First-principles data

gaseous MoCp2(NH2)2, name: diamidobis(cyclopentadienyl)molybdenum by PBE0-D3(BJ)//ωB97X-D3(BJ) (remark: not checked against measurements) -> vertical ionisation energy (VIE) 6.19 eV, adiabatic ionization energy (AIE) including structural rearrangement of the cation 5.77 eV
gaseous InH(OH)2, name: hydridodihydroxoindium by r2SCAN-D4//ωB97X-D3(BJ) (remark: not checked against measurements) -> vertical ionisation energy (VIE) 10.23 eV, adiabatic ionization energy (AIE) including structural rearrangement of the cation 7.36 eV, adiabatic electron affinity 0.95 eV, vertical photodetachment energy of the anion 1.83 eV
gaseous Se(iPr)Cl, name: chloro(isopropyl)selenium by CCSD(T)//ωB97X-D3(BJ) (remark: not checked against measurements) -> vertical ionisation energy (VIE) 8.66 eV, IE_ad 8.57 eV, electron affinity at the fixed neutral geometry 0.06 eV, adiabatic electron affinity 1.43 eV, vertical photodetachment energy of the anion 2.77 eV
gaseous V(iPr)Cl3, name: trichloro(isopropyl)vanadium by B2GP-PLYP-D3(BJ)//ωB97X-D3(BJ) (remark: not checked against measurements; spin-contaminated) -> vertical ionisation energy (VIE) 7.83 eV, adiabatic ionization energy (AIE) including structural rearrangement of the cation 8.16 eV, electron affinity at the fixed neutral geometry 2.83 eV, adiabatic electron affinity 3.34 eV, vertical photodetachment energy of the anion 3.95 eV
gaseous RhH(CO), name: carbonylhydridorhodium by B2GP-PLYP-D3(BJ)//ωB97X-D3(BJ) (remark: not checked against measurements) -> vertical ionisation energy (VIE) 8.39 eV, IE_ad 8.34 eV, adiabatic electron affinity 1.34 eV, vertical photodetachment energy of the anion 2.47 eV
gaseous pyrrole by r2SCAN-D4//ωB97X-D3(BJ) (remark: this method's mean absolute error is over its lab check's limit) -> vertical ionisation energy (VIE) 8.19 eV
gaseous Mo(CO)4(SMe2), name: tetracarbonyl(dimethyl sulfide)molybdenum by B2GP-PLYP-D3(BJ)//ωB97X-D3(BJ) (remark: not checked against measurements) -> vertical ionisation energy (VIE) 7.74 eV, IE_ad 7.50 eV, electron affinity at the fixed neutral geometry 1.10 eV, adiabatic electron affinity 1.27 eV, vertical photodetachment energy of the anion 1.51 eV
gaseous Ge2H6, name: digermane by ωB97M-V//ωB97X-D3(BJ) -> vertical ionisation energy (VIE) 10.28 eV
gaseous ReO2Cl, name: chlorodioxorhenium by PBE0-D3(BJ)//ωB97X-D3(BJ) (remark: not checked against measurements) -> vertical ionisation energy (VIE) 9.88 eV, IE_ad 9.70 eV, electron affinity at the fixed neutral geometry 2.23 eV, adiabatic electron affinity 2.46 eV, vertical photodetachment energy of the anion 2.68 eV
gaseous W(NtBu)(NMe2)2, name: (tert-butylimido)bis(dimethylamido)tungsten by ωB97M-V//ωB97X-D3(BJ) (remark: not checked against measurements) -> vertical ionisation energy (VIE) 5.78 eV, IE_ad 5.74 eV, adiabatic electron affinity 0.28 eV, vertical photodetachment energy of the anion 0.82 eV
gaseous HfCl3(OPh), name: trichloro(phenoxo)hafnium by B2GP-PLYP-D3(BJ)//ωB97X-D3(BJ) (remark: not checked against measurements) -> vertical ionisation energy (VIE) 8.98 eV, IE_ad 8.59 eV, electron affinity at the fixed neutral geometry -0.06 eV, adiabatic electron affinity 0.85 eV, vertical photodetachment energy of the anion 2.20 eV
gaseous Al(nBu)Cl2, name: butyldichloroaluminium by CCSD(T)//ωB97X-D3(BJ) -> vertical ionisation energy (VIE) 10.29 eV, IE_ad 9.24 eV
gaseous BMe2Cl, name: chlorodimethylborane by ωB97M-V//ωB97X-D3(BJ) -> vertical ionisation energy (VIE) 10.72 eV, IE_ad 10.27 eV
gaseous OsS, name: osmium monosulfide by r2SCAN-D4//ωB97X-D3(BJ) (remark: not checked against measurements) -> vertical ionisation energy (VIE) 8.05 eV
gaseous HfCp(NH2)2, name: diamido(cyclopentadienyl)hafnium by B2GP-PLYP-D3(BJ)//ωB97X-D3(BJ) (remark: not checked against measurements) -> vertical ionisation energy (VIE) 5.76 eV, IE_ad 5.50 eV
gaseous NbO2Cl, name: chlorodioxoniobium by PBE0-D3(BJ)//ωB97X-D3(BJ) (remark: not checked against measurements) -> vertical ionisation energy (VIE) 10.95 eV, IE_ad 10.57 eV, electron affinity at the fixed neutral geometry 2.27 eV, adiabatic electron affinity 2.43 eV, vertical photodetachment energy of the anion 2.62 eV